DFT results

Al3Ga2AgMg3 (space group P-62m) by PBEsol → D(E) averaged from about 0.2 eV below to about 0.2 eV above E_F 0.339 states/eV per atom
antiperovskite Mn4N, under an applied pressure of 3 GPa by PBEsol+SOC → D(E) averaged from about 0.2 eV below to about 0.2 eV above E_F 1.182 states/eV per atom, maximum local spin moment 3.593 Bohr magnetons, maximum absolute local orbital moment 0.003 Bohr magnetons [observed: Mn4N (Pm-3m) at ambient pressure: ordered moment 3.9 μB (for Mn, corner Mn site)]
Ag3Y2Ba (space group P4/mmm) by r2SCAN+SOC → D(E) averaged from about 0.2 eV below to about 0.2 eV above E_F 0.663 states/eV per atom
Ta2VCN2 (space group Cm), on the lattice of Ta2NbCN2 by LDA → D(E) averaged from about 0.2 eV below to about 0.2 eV above E_F 0.594 states/eV per atom
AlTaHfC (space group P-6m2), lattice fixed to that of TiTaAlC by WC → D(E) averaged from about 0.2 eV below to about 0.2 eV above E_F 0.304 states/eV per atom
CrVMoTaC2 (space group P4mm), ε_[110] = -2%, uniaxial by PBEsol → D(E) averaged from about 0.2 eV below to about 0.2 eV above E_F 0.540 states/eV per atom, strain-induced change in total energy 9.060 meV atom⁻¹, stress along the uniaxial loading direction (positive for tension) -12.92 GPa
In2Au3Zr2 (space group R-3m) by PBEsol → D(E) averaged from about 0.2 eV below to about 0.2 eV above E_F 0.653 states/eV per atom, arithmetic mean of the Voigt and Reuss shear moduli 17.13 GPa, Young's modulus (Voigt–Reuss–Hill average) 48.92 GPa, elastic stiffness constant C11 160.7 GPa, elastic stiffness constant C12 107.9 GPa, elastic stiffness constant C13 91.89 GPa
PdV4 (space group Fmmm) by HSE06 → D(E) averaged from about 0.2 eV below to about 0.2 eV above E_F 0.704 states/eV per atom, arithmetic mean of the Voigt and Reuss shear moduli 50.95 GPa, Young's modulus (Voigt–Reuss–Hill average) 140.9 GPa, Hill-averaged Poisson ratio 0.383, v_L (polycrystal) 5.922 km/s, shear sound speed (polycrystalline) 2.579 km/s